Computed values

Within r2SCAN meta-GGA, the Sc5O7 (20-3) surface (space group C2/m, no. 12) is found to have a WF of 3.39 eV.

Ba4ZrO6 (space group R-3c) was studied in r2SCAN meta-GGA, where its phononic thermal conductivity κph parallel to the crystallographic a axis at 300 K from the BTE at the r2SCAN level equals 1.75 W m⁻¹ K⁻¹, its b-axis κl at T = 300 K obtained by solving the BTE with the r²SCAN functional equals 1.75 W m⁻¹ K⁻¹, its lattice thermal conductivity along the c axis at 300 K (BTE, r2SCAN) equals 2.67 W m⁻¹ K⁻¹, its phonon mean free path at which the normalized cumulative κL reaches 0.5 (BTE with r2SCAN, T = 300 K) equals 12.1 nm, its Tr(κL)/3 of the isotopically pure material at 300 K (BTE, r2SCAN functional) equals 2.06 W m⁻¹ K⁻¹ and its relative weight of four-phonon processes in the scattering of heat-conducting phonons at 300 K (r2SCAN Boltzmann transport) equals 10.6 %.

NaPdF3 (space group Pnma, no. 62) was studied in r2SCAN meta-GGA, where its maximum local magnetic moment equals 1.31 μB, its volume magnetization μ0M equals 0.00 T and its magnetic energy difference ΔE = E_other − EFM (lowest-energy other order) equals -152 meV per magnetic atom.

Within r2SCAN meta-GGA, ScTiRu2 (space group Fm-3m, no. 225) is found to have an intrinsic (phonon-limited) resistivity along the easy transport direction at 300 K of 5.85 μΩ cm.